Computed values

With ωB97M-V/SMD//B3LYP-D4 with no outer waters, we obtain for aqueous [WO2(C3H2O4)(OH)(H2O)]⁻ (distorted octahedral, singlet, ligand bound by 2 carboxyl O; ligand, in any protonation state: malonate) a lowest W–O(carboxyl) Wiberg bond index of 0.36, a largest Wiberg bond index between W and a carboxyl O of the ligand of 0.52, a smallest W–O(oxo) WBI of 1.65, a max WBI(W–O_oxo) of 1.67, a W–OH Wiberg bond index of 0.80 and a Wiberg bond index (WBI) of the W–water bond of 0.18.